First-principles data

| Crystal | Space group | Functional | Theoretical E_gap [eV] |
|---|---|---|---|
| Cu2CdGeO4 | P-3m1 | GGA-PBEsol | 0.00 |